DFT results

CuAlMo₂N₄ (space group #166) by r²SCAN → volume 10 Å³/atom
Y₆B (space group #166) by r²SCAN → volume 31 Å³/atom